BaSnHgO2Cl2 (space group Cm), in the SnPbHgO2Cl2 lattice | r2SCAN | lowest zone-center optical phonon frequency (negative if imaginary): 65.01 cm-1 | orientationally averaged electronic relative permittivity ε_r,∞: 4.300 | static refractive index n(0) averaged over directions: 2.074
ordered Zn0.5Mg0.5 (space group R-3m) | PBEsol | lowest zone-center optical phonon frequency (negative if imaginary): 76.80 cm-1
B1 InN, (110) plane strained biaxially by -2.4%, remaining dimensions unchanged | PET-OMAD-S (machine-learned potential) | lowest zone-center optical phonon frequency (negative if imaginary): 320.3 cm-1
NaAlSe2O8 (space group C2/m) | SevenNet-0 (machine-learned potential) | lowest zone-center optical phonon frequency (negative if imaginary): 70.72 cm-1
GeNb3C3Sn (space group Pmm2) | rVV10 | lowest zone-center optical phonon frequency (negative if imaginary): 34.78 cm-1
SiSTe (space group R-3m), +1.5% biaxial strain in the (0001) plane, other dimensions held | rVV10 | lowest zone-center optical phonon frequency (negative if imaginary): 22.43 cm-1
MgCuAl (space group Imma), at 5 GPa | EAM (force field) | lowest zone-center optical phonon frequency (negative if imaginary): 59.59 cm-1
Ta2BeNb3 (space group R-3m) | r2SCAN | lowest zone-center optical phonon frequency (negative if imaginary): -44.50 cm-1
Al5N2PAs2 (space group R3m) | PBEsol | lowest zone-center optical phonon frequency (negative if imaginary): 50.97 cm-1
LiMoOsAl (space group F-43m), biaxial ε_∥ = +2.4%, (001) plane | r2SCAN | lowest zone-center optical phonon frequency (negative if imaginary): 168.7 cm-1
LaY2Al9 (space group R-3m) | PBEsol | lowest zone-center optical phonon frequency (negative if imaginary): 89.17 cm-1 | basal-plane ρ_e-ph at 300 K: 30.67 μΩ-cm | ρ_c (phonon-limited, 300 K): 42.07 μΩ-cm | electron-phonon interaction constant lambda: 0.322 | electronic mean free path at T = 300 K: 6.771 nm
BaSrLa4Ca2O10 (space group I422) | r2SCAN+D3(BJ)-ATM | lowest zone-center optical phonon frequency (negative if imaginary): -68.03 cm-1 | orientationally averaged electronic relative permittivity ε_r,∞: 4.235 | static refractive index n(0) averaged over directions: 2.058 | Δn (n_e − n_o): -0.025
MgScPt (space group Cmcm) | MACE-MPA-0 (machine-learned potential) | lowest zone-center optical phonon frequency (negative if imaginary): 67.06 cm-1
BaCa2Ag (space group P4/mmm) | MACE-MPA-0 (machine-learned potential) | lowest zone-center optical phonon frequency (negative if imaginary): 43.14 cm-1
Fr2CuAgO4 (space group Amm2), uniaxial [100] strain of +2% | PBEsol | lowest zone-center optical phonon frequency (negative if imaginary): 42.01 cm-1
WMnAl (space group I4mm) | HSE06 | lowest zone-center optical phonon frequency (negative if imaginary): 213.6 cm-1
Hf3MoRu2 (space group P4/mmm) | MACE-MPA-0 (machine-learned potential) | lowest zone-center optical phonon frequency (negative if imaginary): 66.81 cm-1
Ba2SrMn2O8 (space group R-3m), -1.5% biaxial strain in the (0001) plane | PBEsol | lowest zone-center optical phonon frequency (negative if imaginary): -61.50 cm-1
Ba3SiO (space group Imma), at 1.5 gigapascals | PBEsol | lowest zone-center optical phonon frequency (negative if imaginary): 14.41 cm-1
Heusler MnCo2Ge, biaxial ε_∥ = -3%, (001) plane | PET-OMat-S (machine-learned potential) | lowest zone-center optical phonon frequency (negative if imaginary): 209.9 cm-1
W3Sn (space group Pm-3n) | r2SCAN | lowest zone-center optical phonon frequency (negative if imaginary): 81.24 cm-1
Mo4InB2P (space group P-6m2) | MACE-MPA-0 (machine-learned potential) | lowest zone-center optical phonon frequency (negative if imaginary): 67.15 cm-1
OsPdBi (space group F-43m) | optB88-vdW | lowest zone-center optical phonon frequency (negative if imaginary): 126.5 cm-1
AsF4 (space group P1), at 3 gigapascals | HSE06+D3(BJ) | lowest zone-center optical phonon frequency (negative if imaginary): 65.13 cm-1